Calculated properties

We ran r2SCAN+rVV10 on a-Si₀.₈₇Ca₀.₁₃O₁.₈₇ (remark: a learned potential made the glass) and found that its harmonic phonon specific heat at 500 K is 0.952 J/(g K) and its harmonic phonon specific heat at 600 K is 1.01 J/(g K).
We ran r2SCAN+rVV10 on amorphous Ge24Si10Se41Te25 (remark: a learned potential made the glass) and found that its harmonic phonon specific heat at 100 K is 0.201 J/(g K), its harmonic phonon specific heat at 150 K is 0.238 J/(g K), its harmonic phonon specific heat at 200 K is 0.258 J/(g K), its harmonic phonon specific heat at 250 K is 0.269 J/(g K), its harmonic phonon specific heat at 300 K is 0.276 J/(g K) and its harmonic phonon specific heat at 400 K is 0.284 J/(g K).